Crystal  Symmetry  Case  Method  Remark  Result
LiCH3O3  Pna21  -1% biaxial strain in the (001) plane  PBEsol+D3  -  CBM effective mass 2.89 m_e
H3TeCCl3  #14  -2% uniaxial deformation along [010]  r2SCAN+D3(BJ)  -  E_strain 0.324 meV atom⁻¹; axial stress under uniaxial loading (tensile positive) -0.171 GPa
WMoO6  #139  under 2.5 GPa pressure  PBEsol  -  atomic volume 13.6 Å3/atom
TaPO  P21/c  -  PBE  -  average DOS within approximately ±0.4 eV of the Fermi level 0.352 states/eV per atom
InGa2ScN4  #156  -  HSEsol  -  calculated bandgap 2.19 eV
CaCdCl4  -  ultrathin sheet, uniaxial strain εyy = +1.5%, y in-plane and ⊥ shortest lattice vector  PET-OMat-S (machine-learned potential)  -  minimum optical phonon frequency ω_min at the Γ point (imaginary modes negative) 53.13 cm^-1
GeSi5N8  #6  -  PBE  doubtful: it includes the strain energy of another functional's geometry  ΔEf -0.97 eV atom⁻¹
Sc2AlInN4  #10  -  PBEsol  -  atomic volume 10.9 Å3/atom
Sb5Al2P2As5  #160  -  r2SCAN  -  atomic volume 31.5 Å3/atom
MgLa2WO6  #148  +1.2% (11-20) biaxial strain  PBE  -  average DOS within approximately ±0.2 eV of the Fermi level 0.503 states/eV per atom; E_strain 2.644 meV atom⁻¹; average in-plane stress (tensile positive) 2.689 GPa
GeTiO2Te  I4mm  -  MACE-MPA-0 (machine-learned potential)  doubtful: it relaxed to a cell whose proportions differ from the given one's by over 8%  second-order elastic constant C44 8.14 GPa
K2VSbO6  #225  under 9 GPa pressure  PBE  -  calculated min. direct gap 1.278 eV
Ga2SeS  -  ultrathin sheet, +2% uniaxial strain along the shortest lattice vector, other dimensions fixed  PBE+D3(BJ)  -  E_strain 2.936 meV atom⁻¹; 2D uniaxial stress σ (positive in tension) 1.554 N/m
KTcO4  I41/a  at 3 GPa  r2SCAN  doubtful  directional harmonic mean hole mass ⟨1/mh*⟩⁻¹ 3.663 m_e
Li2CoMn3O8  R-3m  -  PBE  -  atomic volume 9.6 Å3/atom
Sc2GaAlO6  #146  -  SevenNet-0+D3(BJ) (machine-learned potential)  -  VRH shear modulus G 89.60 GPa; E_Hill 234.2 GPa; second-order elastic constant C11 347.7 GPa; second-order elastic constant C12 163.3 GPa; second-order elastic constant C13 132.0 GPa; second-order elastic constant C33 287.9 GPa